First-principles data

When Sc2NiC4 (space group Ibam) is calculated with SevenNet-l3i5 (machine-learned potential), the volume is 11 Å³ per atom.